First-principles data

| Formula | Case | Theory | Remark | log10 kb (s⁻¹ per site, unit coverages) at 300 °C |
|---|---|---|---|---|
| MoO2I2* → MoO2I* + I* on the Si-terminated (10-11) surface of hexagonal MoSi2 | - | harmonic transition-state theory on RPBE//rev-vdW-DF2 | the surface itself rearranges; it probably has a faster way to split | 7.8 |
| loss of one Br atom from adsorbed MoO2Br2 to the Mo(110) surface, leaving MoO2Br* and Br*, at an oxygen precoverage of 10.7 atoms per nm² | 1.12 nm² cell | harmonic transition-state theory on r2SCAN+rVV10//rev-vdW-DF2 | the same calculation in rev-vdW-DF2 missed its lab check on clean surfaces' barriers; the layer rearranges into a higher form than its reference, and a lower one may exist; the layer has a lower arrangement that the search missed; the barrier may be too high, as the path starts above the reactants' lowest state | 1.7 |
| SiH3OH* → SiH3* + OH* on Ru(0001) | - | harmonic transition-state theory on optB88-vdW//rev-vdW-DF2 | the same calculation in rev-vdW-DF2 missed its lab check on barriers; it probably has a faster way to split; only an estimate, as no saddle converged; a reactant or product has no intact minimum | 6.5 |